Computed values

Formula; Symmetry; Method; Shortest interatomic distance [Å]
Pb3S2I2; C2/m; DFT-HSE06; 2.723